rSCAN gives barium ditelluride (BaTe₂) (space group I4/mcm) a theoretical largest gap near E_F of 0.578 eV and a theoretical gap between the highest occupied and lowest unoccupied levels of 0.578 eV. LDA gives Y₂AlGaO₆ (space group R3) (remark: doubtful: it includes the strain energy of another functional's geometry) a ΔE_f of -3.45 eV per atom. GGA-PBEsol gives the (112̄0) surface plane of CuYOS (space group R3m) (film 9.5 angstroms in thickness) an EA of 2.54 eV. r2SCAN+rVV10+SOC predicts that the (0 0 1) surface plane of MnP-type palladium monosilicide (space group Pnma) (film 18.3 angstroms in thickness) (remark: doubtful: it includes the strain energy of another functional's geometry) has a surface energy σ of 1.96 J/m2.